Formula; System; Functional; Remark; ²⁹Si Fermi contact term [MHz]; Silicon-29 dipolar hyperfine coupling constant (A∥ − A_iso)/2 [MHz]
Si; Pt_{i} defect, charge +1, spin 1/2, about C2h symmetry, nucleus: Si with 4 Si at 2.32 to 2.58 Å and 1 Pt at 2.39 Å, with the most spin, mean of 2 alike; PBEsol on HSE06 geometries; "probably depends on the cell's size; the isotropic part lacks core polarization"; -8.50; -8.04